First-principles data

| crystal | space group | case | functional | remark | result |
|---|---|---|---|---|---|
| AgNi2GaF8 | Cmmm | neutral F vacancy defect (3-fold site), 24-atom cell | rMS-RPBEl | - | net spin magnetisation per cell 7 μ_B; highest spin moment of any atom 1.719 μ_B |
| magnesium germanium phosphide (MgGeP2) | I-42d | Bi substituting for Mg, 1 in 10 | GGA-PBEsol | doubtful: the moment doesn't fit the electron count, so bands are partly filled on this k-mesh | net spin magnetisation per cell 0.642 μ_B; highest spin moment of any atom 0.093 μ_B |
| zircon scandium vanadate | - | Re substituting for Sc, 1 in 6 | GGA-PBEsol | doubtful: the moment doesn't fit the electron count, so bands are partly filled on this k-mesh | net spin magnetisation per cell 0.667 μ_B; highest spin moment of any atom 0.297 μ_B |
| CaFeGaO4 | Cmcm | Co substituting for Fe, 1 in 6 | r²SCAN | - | net spin magnetisation per cell 1 μ_B; highest spin moment of any atom 3.830 μ_B |
| RbNaPtF6 | P312 | neutral H interstitial, 27-atom cell | DFT-LDA | - | net spin magnetisation per cell 1 μ_B; highest spin moment of any atom 0.636 μ_B |
| strontium aluminate (SrAl2O4) | Ama2 | N substituting for O (site 1 of 3), 12.5% N | r2SCAN+SOC | - | net spin magnetisation per cell 1 μ_B; highest spin moment of any atom 0.545 μ_B; maximum absolute site-resolved orbital moment m_orb 0.000 μ_B |
| Na2CdPbO4 | P2/m | Bi substituting for Pb, 1 in 4 | r2SCAN+rVV10 | - | net spin magnetisation per cell 0.944 μ_B; highest spin moment of any atom 0.182 μ_B |
| L12 CrPt3 | Pm-3m | Sb substituting for Cr, 1 in 8 | HSE | doubtful | net spin magnetisation per cell 24.21 μ_B |